First-principles data

Q: What does r2SCAN+rVV10 give for rock salt ZnO with S on 2.08% of the anion sites (stress-free, Zn48O47S cell)?
A: The mean qB(Zn) is 1.33 e, the mean qB(O) is -1.34 e and the mean qB(S) is -1.03 e.

Task: estimate the r2SCAN+rVV10 result for Zn-doped polar orthorhombic ZrO2 (Pca2₁) with Zn on 3.12% of cation sites and charge-compensating vacancies on 1.56% of O sites ((001) film, +2% biaxial strain, one Zr31ZnO63 SQS).
Answer: mean qB(Zn) 1.36 e, mean qB(Zr) 2.69 e and mean qB(O) -1.34 e

Task: estimate the r2SCAN+rVV10 result for wurtzite ZnO with Na on 8.33% of the cation sites and compensating vacancies on 4.17% of the O sites (stress-free, one quasi-random Zn44Na4O46 cell).
Answer: mean qB(Zn) 1.27 e, mean qB(Na) 0.86 e and mean qB(O) -1.29 e

Q: What does r2SCAN+rVV10 give for ZB Zn0.67Mg0.33O containing 4.17% calcium (cation basis) (zero external stress, random alloy modelled by one Zn30Mg16Ca2O48 SQS)?
A: The mean qB(Zn) is 1.26 e, the mean qB(Mg) is 1.73 e, the mean qB(Ca) is 1.52 e and the mean qB(O) is -1.43 e.